## Si [Fd-3m], intrinsic stacking fault on (111), under 2% compressive biaxial strain in the plane, repeated every 44 Å
r²SCAN results
remark: not checked against measurements; a shift away from the gap comes only from the repetition
calculated bandgap narrowing: 0.016 eV
ΔEv relative to the perfect crystal: 0.062 eV
conduction band offset relative to the perfect crystal (positive upward): 0.046 eV

## added Ca atom in a-Si₃N₄, for q = 0, averaged over cells with only the lowest-energy site of each counted
DD-PBE0 on r2SCAN geometries results
remark: not checked against measurements; a learned potential made the glass; the guest binds to a flaw of the glass in some cells
insertion energy relative to an isolated Ca atom: -3.68 eV

## reaction MoO2Cl2* + Si* → MoO2Cl* + SiCl* on Si-terminated hexagonal MoSi2(10-11)
rev-vdW-DF2 results
remark: this method missed its lab check
reaction barrier referenced to the separately adsorbed reactants: 0.95 eV

## pristine C54-TiSi₂(001), MoCl5 adsorbed on a full inhibitor layer of (dimethylamino)trimethylsilane (bound by SiMe3(NMe2) → SiC3H9* + C2H6N*; 1.3 per nm²), less one molecule per cell,, A = 1.57 nm², P = 10 Pa
transition-state theory on r2SCAN+rVV10 results
remark: not checked against measurements; the inhibitors move aside, over an unknown barrier; the slab has a lower form; with estimated vibrations
log10 θeq of the intact molecule at 400 °C, neglecting reactions: 0.0

## the gas-phase dissociation Ga(allyl)Me → Ga(allyl) + CH3
r2SCAN-D4//ωB97X-D3(BJ) results
remark: not checked against measurements
bond dissociation energy (BDE) at 0 K: 1.11 eV

## bare W(110) surface, Mo(C6H6)2 adsorbed, 1.13 nm² supercell
r2SCAN+rVV10 results
remark: a structure isn't fully relaxed; crowded by its periodic images; the adsorbed molecule has a nearly broken bond
E_ads of the molecule (negative = bound): -5.24 eV

## ZrO₂ (Pca2₁) doped with Ge at 6.25% of the cation sublattice, film orientation (001), biaxial strain 0%, alloy model: one Zr₃₀Ge₂O₆₄ SQS, domain state: single, tensor axes: 1 = long axis, 3 = P direction from the fluorite reference
r²SCAN results
remark: not checked against measurements
elastic stiffness C44: 77 GPa
elastic stiffness C55: 52 GPa
elastic stiffness C66: 93 GPa

## a-HfO₂ slab with 6.7 surface OH per nm², full inhibitor layer of 1,2,4-triazole (bound by triazole + OH* → C2H2N3* + H2O), inhibitor coverage 4.2 nm⁻² (molecules), 1.19 nm² cell
r2SCAN+rVV10 results
remark: one patch of a glass that a learned potential made
slab E_HOMO (vacuum level = 0): -6.97 eV
lowest unoccupied state of the slab, referenced to vacuum: -2.91 eV